DFT results

We ran r²SCAN+rVV10 on Ba4(Se2)(SeH)2F4 [I4/mmm] and found that its magnetic moment is 0.00 μB/atom.